Computed values

When the reaction Si-O + H2O → Si-OH + H-O of one molecule with one Si-O bond in amorphous SiO2 of ordinary density, built by bond switching (at one 1.62 Å bond picked for a low transition state, with the attacked Si bonded to 4 O, and the leaving O to 2 Si at an angle of 122° to the bond, with the molecule beside it, before it reacts) is calculated with r²SCAN+rVV10 (remark: the glass is a bond-switching model), the QTAIM charge of the attacked Si center is 3.27 e, the partial charge (Bader) on the leaving O is -1.61 e, the Bader charge of the oxygen from the molecule is -1.35 e and the Bader charge on the transferred H atom is 0.67 e.